DFT results

Calculations on AlGa3N4 (Pm) (biaxial ε∥ = +1%, (001) plane) with PBEsol yield a lattice constant a of 5.193 Å, a lattice constant b of 3.196 Å, a lattice constant c of 5.442 Å, a density of 5.371 g/cm³, a mean distance to the nearest neighbour of 1.925 Å and a shortest distance from Ga to its first shell of neighbours of 1.940 Å.
Calculations on Al3Y2Sc3N8 (Cm) with PBE yield an energy of formation of -1.41 eV per atom.
Calculations on zinc blende HgSe (F-43m) (biaxial ε∥ = -1.2%, (111) plane) with Stillinger-Weber (force field) yield a lowest optical phonon at the zone centre (negative if imaginary) of 218.4 cm⁻¹.
Calculations on SnCs2Cl6 (Fm-3m) (external pressure of 1 GPa) with RPBE (remark: doubtful) yield a hole mass (harmonic mean over directions) of 1.533 m_e.
With PBE+D3, we obtain for AlGa2InO6 (R3) a computed smallest direct gap of 2.522 eV.
With PBEsol, we obtain for wurtzite ZnTe (P63mc) a lowest optical phonon at the zone centre (negative if imaginary) of 44.34 cm⁻¹.
Calculations on Sr2NBr (R-3m) with PBE+D3(BJ) yield a computed smallest direct gap of 1.929 eV.
Calculations on Ga4PAsSb2 (Pm) with PBE yield a volume of 26.0 Å³ per atom.